Calculated properties

* 4H-CSi [P6_3mc], Ag substitutional on Si, 4H polytype, charge 0, spin 3/2, on the hexagonal site of Si, about C3v symmetry, nucleus: Si with 4 C at 1.85 to 1.89 Å, 3.13 Å from the atom with the most spin, mean of 3 alike: PBEsol on HSE06 geometries (remark: the isotropic part lacks core polarization) isotropic ²⁹Si hyperfine parameter A_iso 2.61 MHz, anisotropic HF interaction constant b for ²⁹Si (defined by A∥ = a + 2b) -0.39 MHz